{"compound": "LiCuMnS2", "space_group": "P2/m", "method": "HSE", "formation enthalpy [eV/atom]": -0.99}
{"compound": "Ta5C2PCl", "space_group": "No. 164", "method": "r2SCAN+rVV10", "formation enthalpy [eV/atom]": -0.85}
{"compound": "Pt4Cu3Al", "space_group": "No. 229", "method": "r²SCAN", "formation enthalpy [eV/atom]": -0.45}
{"compound": "Sn2(BF4)ClF2", "space_group": "No. 12", "method": "r2SCAN+rVV10", "formation enthalpy [eV/atom]": -2.51}
{"compound": "Ru8B7P", "space_group": "No. 5", "method": "r²SCAN", "formation enthalpy [eV/atom]": -0.35}
{"compound": "BaPa2O6", "space_group": "No. 164", "method": "r²SCAN", "formation enthalpy [eV/atom]": -3.80}
{"compound": "ScHf4Ga4Sb", "space_group": "Pmmn", "method": "r²SCAN", "formation enthalpy [eV/atom]": -0.65}
{"compound": "SrBiTe", "space_group": "Pmn21", "method": "r²SCAN", "formation enthalpy [eV/atom]": -1.30}
{"compound": "Mn3As", "space_group": "No. 223", "method": "r²SCAN", "formation enthalpy [eV/atom]": -0.10}
{"compound": "Hf3Ni4Be2Si2", "space_group": "No. 71", "method": "r²SCAN", "formation enthalpy [eV/atom]": -0.63}
{"compound": "Fe2AlMoO6", "space_group": "No. 1", "method": "r2SCAN+U", "formation enthalpy [eV/atom]": -2.13}
{"compound": "Hf2NiPt", "space_group": "Pmma", "method": "r²SCAN", "formation enthalpy [eV/atom]": -0.83}